Computed values

Compound  Space group  System  Method  Remark  Result  experimental value
intermediate in the aqueous oxidation of the Si-H bond of SiH(GeH3)2-H (a cluster model of SiGe) by HO2⁻  -  3 further explicit waters, etchant at 1 mol/L, multistep oxidation; at this point: adduct  ωB97M-V/SMD//B3LYP-D4  -  Wiberg bond index of the Si–H bond to the leaving group 0.90; q_IAO(central Si) 0.58 e; IAO charge on the leaving H -0.17 e; bond order (Wiberg) of the new Si–O linkage 0.39  -
B11 TiCu  -  -  r²SCAN  -  unit-cell edge length a 3.099 Å; c-axis length 5.872 Å  a = 3.12, c = 5.9 Å (γ, B11)
F_i defect in amorphous In-Ga-Zn oxide, cation ratio In:Ga:Zn = 2:1:2  -  site occupied as fluoride at defect charge -1, F bound 1.97 Å from Zn and 2.32 Å from In, electron chemical potential at the CBM, ½F₂ reference state  HSE06  a learned potential made the glass; not checked against measurements; one site in one model  energy of formation for charge state -1 -2.92 eV  -
bixbyite In2O3  Ia-3  Sc on In's site, charge +1, spin 1/2, on the In site with 6 O at a mean 2.19 Å, about C1 symmetry, nucleus: O with 3 In at 2.10 to 2.28 Å and 1 Sc at 2.17 Å, 2.67 Å from the atom with the most spin  HSE06  -  ¹⁷O HFC principal value A_ii (lowest in magnitude) 9.76 MHz; ¹⁷O A-tensor eigenvalue of intermediate magnitude 10.3 MHz; ¹⁷O A-tensor eigenvalue of largest magnitude -51.1 MHz; core-polarization contribution to the ¹⁷O isotropic hyperfine coupling constant 17.7 MHz  -
gaseous Mo(NtBu)H2  -  name: (tert-butylimido)dihydridomolybdenum  ωB97M-V//ωB97X-D3(BJ)  -  energy change of the cation on relaxation from the neutral geometry -1.48 eV; anion energy change on optimisation from the neutral molecule's geometry -0.25 eV  -
Ni₅Al₃  Cmmm, #65  (010) top surface, current along [001], single crystal, fully diffuse surfaces, setting with a < b  r2SCAN + a Boltzmann size-effect model  not checked against measurements; its bulk resistivity comes from a calculation that missed its lab check  ρ(295 K) of a square wire, w = h = 5 nm 29.3 uOhm cm; ρ(295 K) of a square wire, w = h = 10 nm 20.4 uOhm cm; ρ(295 K) of a square wire, w = h = 20 nm 15.6 uOhm cm  -
the gas-phase dissociative electron attachment e⁻ + B(NH2) → B + NH2⁻  -  -  PBE0-D3(BJ)//ωB97X-D3(BJ)  not checked against measurements  0 K thermochemical limit for the reaction 5.00 eV  -
pair of neutral Ne and Kr atoms in vacuum  -  lowest-energy electronic state found  scalar-relativistic r2SCAN  -  highest occupied one-electron energy level at an internuclear separation of 2.8 Å -9.51 eV; highest occupied one-electron energy level at an internuclear separation of 3 Å -9.58 eV  -